Computed values

compound  space group  functional  remark  result
cubic Sm3DyN4  Pm-3m  r²SCAN shifted to the HSE06 gap  4f levels left out  refractive index extrapolated to infinite wavelength 3.47; optical permittivity ε_opt 12.1; refractive index at a wavelength of 589 nm 2.78; direct absorption onset at α = 1 μm⁻¹ 0.78 eV; calculated blueshift of the absorption onset from the bandgap 0.09 eV; direct absorption onset at α = 10 μm⁻¹ 0.97 eV
HoGa3  Pm-3m  DFT (r2SCAN)  -  real part of the dielectric function at 633 nm -13; imaginary permittivity ε″ at 633 nm 35
LaPtAgAl2  P4/nmm  DFT (r2SCAN)  -  DOS(EF) 0.61 per eV per atom
monoclinic Ba6Te3SCl2  C2/m  r²SCAN+rVV10  -  electronic density of states N(EF) with SO coupling 0.37 per eV per atom
tetragonal LuAg2  I4/mmm  DFT (r2SCAN)  -  K0 92 GPa
Tl2USnSe4  P2/m  r²SCAN+rVV10  -  effective mass mn* for electrons 8° away from [10−1] 0.82 m₀; electron m* (∥ b) 2.6 m₀; effective mass mn* for electrons 4° away from [101] 11 m₀
CaAu2Si2  P4/nmm  DFT (r2SCAN)  -  ⟨q_Bader⟩(Ca) 1.45 e; ⟨q_Bader⟩(Au) -1.17 e; ⟨q_Bader⟩(Si) 0.44 e
orthorhombic IrCu2Zn8  Immm  DFT (r2SCAN)  -  ⟨q_Bader⟩(Ir) -1.14 e; ⟨q_Bader⟩(Cu) -0.31 e; ⟨q_Bader⟩(Zn) 0.22 e
tetragonal TiCu5Zn4  P4/mmm  DFT (r2SCAN)  -  magnetization M 0.00 μ_B/atom
hexagonal Ni3Pt  P63/mmc  DFT (r2SCAN)  -  rigidity modulus 80.0 GPa; tensile modulus 212 GPa; Poisson coefficient 0.33; crystal density 12.9 g/cm³; hydrostatic bulk modulus 206 GPa; Ranganathan–Ostoja-Starzewski anisotropy index 0.39
Ti2Fe2Ni2GaAl  P-4m2  DFT (r2SCAN)  -  interband ε2 at 0.5 eV 50; interband ε2 at 0.75 eV 34; interband ε2 at 1 eV 26; interband ε2 at 1.25 eV 21; interband ε2 at 1.5 eV 20; interband ε2 at 2 eV 20
hexagonal LaPtSi  P-6m2  DFT (r2SCAN)  -  electronic density of states N(EF) with SO coupling 0.68 per eV per atom; cohesive energy with SOC 5.76 eV/atom